Calculated properties

[DFT-r2SCAN] Ti4C2BiAs (P-6m2) (remark: metallic, and in good metals electrons carry most of the heat): B/G = 1.76, longitudinal acoustic velocity = 5.99 km/s, shear-wave speed cs = 3.40 km/s, Debye-averaged speed of sound = 3.78 km/s, Debye temperature TD = 461 K, κph,min = 1.2 W/mK
[DFT-r2SCAN] Fr2ZrP2O8 (P-3m1): energy separation ΔE to the next valence band = 0.00 eV
[DFT-r2SCAN] K2PdTe3O12 (R-3m): NN Te–O separation = 1.89 Å, NN Pd–O separation = 1.98 Å, NN K–O separation = 2.93 Å
[DFT-r2SCAN] Sn3Ca5F (I4/mcm): Vzz(F) = 0.60 ×10²¹ V/m², EFG asymmetry (F) = 0.00